First-principles data

Q: What does r2SCAN give for Mo2GaC MAX phase in P6_3/mmc?
A: The number of electrons in occupied 4d states per Mo atom is 5.2, the molybdenum 4d band centre (filled states only, Fermi level at zero) is -3.53 eV, the number of electrons in occupied 4s states per Ga atom is 1.1, the gallium 4s band centre (filled states only, Fermi level at zero) is -6.90 eV, the number of electrons in occupied 4p states per Ga atom is 2.1 and the gallium 4p band centre (filled states only, Fermi level at zero) is -3.67 eV.

Q: What does r2SCAN+rVV10 give for Sr6Sb2AsP in P21/c?
A: The number of electrons in occupied 4p states per As atom is 5.0, the normalized first moment of the occupied As 4p projected density of states about the VBM is -0.86 eV, the number of electrons in occupied 3p states per P atom is 5.0 and the normalized first moment of the occupied P 3p projected density of states about the VBM is -0.98 eV.

Task: estimate the r2SCAN+rVV10 result for C8H18Cl2N6O4Pt in P-1.
Answer: number of electrons in occupied 5d states per Pt atom 8.5, normalized first moment of the occupied Pt 5d projected density of states about the VBM -1.61 eV, number of electrons in occupied 2p states per C atom 2.4, normalized first moment of the occupied C 2p projected density of states about the VBM -6.39 eV, number of electrons in occupied 2p states per O atom 4.8 and normalized first moment of the occupied O 2p projected density of states about the VBM -4.15 eV

Task: estimate the r2SCAN result for Ca4Sn3GeN8 in R-3m.
Answer: number of electrons in occupied 4p states per Ge atom 1.3, normalized first moment of the occupied Ge 4p projected density of states about the VBM -3.43 eV, number of electrons in occupied 2p states per N atom 4.5 and normalized first moment of the occupied N 2p projected density of states about the VBM -2.00 eV

Q: What does r2SCAN+rVV10 give for FeNbTe2 in Pmna?
A: The number of electrons in occupied 3d states per Fe atom is 6.8, the iron 3d band centre (filled states only, Fermi level at zero) is -2.82 eV, the number of electrons in occupied 4d states per Nb atom is 4.4, the niobium 4d band centre (filled states only, Fermi level at zero) is -2.55 eV, the number of electrons in occupied 5s states per Te atom is 1.8 and the tellurium 5s band centre (filled states only, Fermi level at zero) is -11.80 eV.

Task: estimate the r2SCAN result for La5Zn2Si in I4/mcm.
Answer: number of electrons in occupied 5d states per La atom 2.4, lanthanum 5d band centre (filled states only, Fermi level at zero) -1.34 eV, number of electrons in occupied 4f states per La atom 0.1, lanthanum 4f band centre (filled states only, Fermi level at zero) -0.84 eV, number of electrons in occupied 3d states per Zn atom 9.9 and zinc 3d band centre (filled states only, Fermi level at zero) -7.10 eV

Task: estimate the r2SCAN result for Mg6NiBi2 in P-62m.
Answer: number of electrons in occupied 3d states per Ni atom 9.2, nickel 3d band centre (filled states only, Fermi level at zero) -1.63 eV, number of electrons in occupied 6s states per Bi atom 1.9, bismuth 6s band centre (filled states only, Fermi level at zero) -11.33 eV, number of electrons in occupied 6p states per Bi atom 4.6 and bismuth 6p band centre (filled states only, Fermi level at zero) -2.88 eV

Task: estimate the r2SCAN result for Ni7Cu in Fm-3m.
Answer: number of electrons in occupied 3d states per Ni atom 8.8, nickel 3d band centre (filled states only, Fermi level at zero) -2.20 eV, number of electrons in occupied 3d states per Cu atom 9.7 and copper 3d band centre (filled states only, Fermi level at zero) -3.06 eV

Q: What does r2SCAN give for NiPt12In3 in P4/mmm?
A: The number of electrons in occupied 5p states per In atom is 2.1 and the indium 5p band centre (filled states only, Fermi level at zero) is -4.78 eV.

Task: estimate the r2SCAN result for Y2IrGa8 in P4/mmm.
Answer: number of electrons in occupied 4p states per Ga atom 1.9 and gallium 4p band centre (filled states only, Fermi level at zero) -3.59 eV

Task: estimate the r2SCAN+rVV10 result for KCuUSe3 in Cmcm.
Answer: number of electrons in occupied 3p states per K atom 6.0, normalized first moment of the occupied K 3p projected density of states about the VBM -14.10 eV, number of electrons in occupied 3d states per Cu atom 9.7, normalized first moment of the occupied Cu 3d projected density of states about the VBM -2.36 eV, number of electrons in occupied 6d states per U atom 2.5 and number of electrons in occupied 5f states per U atom 2.9

Task: estimate the r2SCAN result for CaAg2GaF8 in P2/m.
Answer: number of electrons in occupied 2p states per F atom 5.7 and normalized first moment of the occupied F 2p projected density of states about the VBM -3.69 eV

Q: What does r2SCAN give for La5AgGa2 in I4/mcm?
A: The number of electrons in occupied 4s states per Ga atom is 1.1, the gallium 4s band centre (filled states only, Fermi level at zero) is -5.98 eV, the number of electrons in occupied 4p states per Ga atom is 2.1 and the gallium 4p band centre (filled states only, Fermi level at zero) is -1.46 eV.

Task: estimate the r2SCAN result for TaMnFe in Imma.
Answer: number of electrons in occupied 5d states per Ta atom 4.0, tantalum 5d band centre (filled states only, Fermi level at zero) -2.59 eV, number of electrons in occupied 3d states per Mn atom 5.8, manganese 3d band centre (filled states only, Fermi level at zero) -2.24 eV, number of electrons in occupied 3d states per Fe atom 6.8 and iron 3d band centre (filled states only, Fermi level at zero) -2.51 eV

Task: estimate the r2SCAN result for Sr2Au4InSn3 in P-4m2.
Answer: number of electrons in occupied 5s states per Sn atom 1.6, tin 5s band centre (filled states only, Fermi level at zero) -7.51 eV, number of electrons in occupied 5p states per Sn atom 3.2 and tin 5p band centre (filled states only, Fermi level at zero) -2.98 eV

Q: What does r2SCAN give for Ti6AgBi2 in P-62m?
A: The number of electrons in occupied 6p states per Bi atom is 3.8 and the bismuth 6p band centre (filled states only, Fermi level at zero) is -3.71 eV.

Task: estimate the r2SCAN result for PdPtSi2 in P2_1/m.
Answer: number of electrons in occupied 4d states per Pd atom 9.2, palladium 4d band centre (filled states only, Fermi level at zero) -4.67 eV, number of electrons in occupied 5d states per Pt atom 8.9, platinum 5d band centre (filled states only, Fermi level at zero) -5.09 eV, number of electrons in occupied 3p states per Si atom 2.7 and silicon 3p band centre (filled states only, Fermi level at zero) -4.88 eV

Q: What does r2SCAN give for UNi2B2C in I4/mmm?
A: The number of electrons in occupied 2p states per B atom is 2.5, the boron 2p band centre (filled states only, Fermi level at zero) is -4.60 eV, the number of electrons in occupied 2p states per C atom is 3.1 and the carbon 2p band centre (filled states only, Fermi level at zero) is -4.96 eV.

Task: estimate the r2SCAN result for Sr2Cu3AuSb4 in P-4m2.
Answer: number of electrons in occupied 3d states per Cu atom 9.8, copper 3d band centre (filled states only, Fermi level at zero) -3.16 eV, number of electrons in occupied 5d states per Au atom 9.7, gold 5d band centre (filled states only, Fermi level at zero) -4.97 eV, number of electrons in occupied 5s states per Sb atom 1.8 and antimony 5s band centre (filled states only, Fermi level at zero) -9.63 eV

Task: estimate the r2SCAN result for Ba4CeRh3O12 in C2/m.
Answer: number of electrons in occupied 5p states per Ba atom 5.9, barium 5p band centre (filled states only, Fermi level at zero) -11.76 eV, number of electrons in occupied 5d states per Ce atom 1.7, cerium 5d band centre (filled states only, Fermi level at zero) -3.63 eV, number of electrons in occupied 4f states per Ce atom 1.0 and cerium 4f band centre (filled states only, Fermi level at zero) -2.14 eV

Q: What does r2SCAN give for NbMnAs2 in Pnma?
A: The number of electrons in occupied 4d states per Nb atom is 4.4, the niobium 4d band centre (filled states only, Fermi level at zero) is -3.09 eV, the number of electrons in occupied 3d states per Mn atom is 5.6, the manganese 3d band centre (filled states only, Fermi level at zero) is -3.22 eV, the number of electrons in occupied 4s states per As atom is 1.6 and the arsenic 4s band centre (filled states only, Fermi level at zero) is -11.93 eV.

Q: What does r2SCAN give for MgIr2Zn3 in Cmmm?
A: The number of electrons in occupied 5d states per Ir atom is 8.6, the iridium 5d band centre (filled states only, Fermi level at zero) is -2.61 eV, the number of electrons in occupied 3d states per Zn atom is 10 and the zinc 3d band centre (filled states only, Fermi level at zero) is -7.46 eV.

Task: estimate the r2SCAN result for CoZr2S4 in Cm.
Answer: number of electrons in occupied 3d states per Co atom 7.8, normalized first moment of the occupied Co 3d projected density of states about the VBM -2.09 eV, number of electrons in occupied 4d states per Zr atom 2.8, number of electrons in occupied 3p states per S atom 4.6 and normalized first moment of the occupied S 3p projected density of states about the VBM -4.15 eV

Task: estimate the r2SCAN+rVV10 result for LiGeN in P63mc.
Answer: number of electrons in occupied 4s states per Ge atom 1.3, normalized first moment of the occupied Ge 4s projected density of states about the VBM -6.69 eV, number of electrons in occupied 4p states per Ge atom 1.8, normalized first moment of the occupied Ge 4p projected density of states about the VBM -3.20 eV, number of electrons in occupied 2p states per N atom 4.3 and normalized first moment of the occupied N 2p projected density of states about the VBM -3.66 eV